DFT results

Calculations on tetragonal MnCo<sub>7</sub> (No. 123) with MACE-MPA-0 (machine-learned potential) yield a bulk modulus K of 168 GPa.
With r²SCAN, we obtain for K2H2S (C2/c) (remark: doubtful: two programs disagree under PBEsol) a directionally averaged hole effective mass (harmonic mean) of 3.498 m_e.
With HSE, we obtain for orthorhombic W<sub>3</sub>HfSe<sub>4</sub>Te<sub>4</sub> (No. 25) (remark: doubtful: it includes the strain energy of another functional's geometry) a formation energy from the elements of -0.5 eV atom⁻¹.
With r²SCAN, we obtain for CuGe2As3 (Cc) a volume per atom of 22 Å3/atom.
With optB88-vdW, we obtain for monoclinic Fe<sub>2</sub>CoPt<sub>6</sub>Ni<sub>3</sub> (No. 12) (remark: doubtful: it includes the strain energy of another functional's geometry) a formation energy from the elements of -0.1 eV atom⁻¹.
Calculations on tetragonal Ti<sub>4</sub>Zn (No. 139) ((100)-plane biaxial strain: +1.2%) with AM05 yield a DOS within ~0.2 eV of E<sub>F</sub> of 1.179 states/eV per atom, an E<sub>strained</sub> − E<sub>unstrained</sub> of 2.682 meV/atom and a mean biaxial stress (tension positive) of 2.305 GPa.
Calculations on LuTaO4 (P2/c) (on the lattice of GaTaO4) with r²SCAN yield a nearest-neighbor distance averaged over all atoms of 1.902 Å and an avg. NN distance at the Lu site (6 neighbors) of 2.165 Å.
With HSE, we obtain for hexagonal Y<sub>3</sub>Sc<sub>3</sub>CuSi<sub>2</sub> (No. 189) a DOS within ~0.2 eV of E<sub>F</sub> of 1.083 states/eV per atom.
Calculations on hexagonal TiNiAs (No. 194) (with the lattice vectors of HfNiAs) with PET-OMat-S (machine-learned potential) (remark: without LO-TO splitting) yield a maximum zone-center phonon frequency (no LO-TO splitting) of 319 cm-1.
Calculations on Hf3PtSe8 (P-3m1) (+0.8% biaxial strain in the (0001) plane) with r²SCAN+D3(BJ) yield an a of 3.767 Å, a length of lattice vector c of 23.99 Å, a density of 7.673 g/cm^3, a nearest-neighbor distance averaged over all atoms of 2.634 Å, a d<sub>min</sub>(Pt–first shell) of 2.522 Å and a maximum distance from Pt to its first-shell neighbors of 2.522 Å.
With r²SCAN, we obtain for zinc-blende CdSe ((110)-plane biaxial strain: +2.4%) an E<sub>strained</sub> − E<sub>unstrained</sub> of 7.537 meV/atom and a mean biaxial stress (tension positive) of 1.872 GPa.
Calculations on PtPd2Si2 (P4/mbm) with r²SCAN yield a DOS within ~0.2 eV of E<sub>F</sub> of 0.167 states/eV per atom.
With vdW-DF3-opt1, we obtain for tetragonal MgAg<sub>2</sub>Cu (No. 139) ((110)-plane biaxial strain: +1.2%) a volume per atom of 16 Å3/atom.
With AM05, we obtain for trigonal LaAuMgSb<sub>2</sub> (No. 156) a formation energy from the elements of -0.6 eV atom⁻¹.
Calculations on orthorhombic TaMoB<sub>2</sub> (No. 38) with HSE03 yield a calculated band gap of 0.0 eV.
Calculations on rhombohedral Cd<sub>7</sub>S<sub>5</sub>SeTe (No. 160) with MACE-MPA-0 (machine-learned potential) yield a formation energy from the elements of -0.5 eV atom⁻¹.
Calculations on FrCs3I4 (Cmmm) with r²SCAN yield a volume per atom of 60 Å3/atom.
With HSE, we obtain for monoclinic ordered Al<sub>1.5</sub>Ga<sub>0.5</sub>Se<sub>3</sub> (No. 8) a volume per atom of 28 Å3/atom.
Calculations on monoclinic Rb<sub>2</sub>KInBr<sub>4</sub> (No. 10) (+2% strain along [001], no Poisson relaxation) with GGA-PBEsol yield an E<sub>strained</sub> − E<sub>unstrained</sub> of 1.136 meV/atom and a σ (uniaxial, tension positive) of 0.477 GPa.
Calculations on BeCd3Te4 (Pmm2) with GLLB-SC yield a calculated minimum direct band gap of 1.854 eV.
Calculations on ZrZnAg (I4mm) with r²SCAN yield a basal-plane resistivity scaling figure of merit (ρ<sub>0λ</sub>) of 7.659 10⁻¹⁶ Ω m² and a ρλ along the c-axis of 12.47 10⁻¹⁶ Ω m².
Calculations on tetragonal BaCdBiF (No. 129) with r²SCAN yield a density of 7.355 g/cm^3, a nearest-neighbor distance averaged over all atoms of 2.852 Å, an a of 4.683 Å and an avg. NN distance at the Cd site (8 neighbors) of 3.159 Å.
Calculations on hexagonal ordered Ga<sub>0.5</sub>Al<sub>0.5</sub>S (No. 187) with rVV10 yield an elastic stiffness c13 of 12.01 GPa, an elastic stiffness c33 of 42.13 GPa, an elastic stiffness c44 of 9.44 GPa and a ν<sub>VRH</sub> of 0.260.
With MS0, we obtain for GaIn2BP4 (Amm2) a formation energy from the elements of -0.1 eV atom⁻¹.